crystal & symmetry & method & energy above hull [meV/atom] & density [g/cm³] & formation energy with spin-orbit coupling [eV/atom] \\
\hline
monoclinic Cu2O4Tl3 & C2/c, no. 15 & r2SCAN+U & 73 & 8.57 & -0.671 \\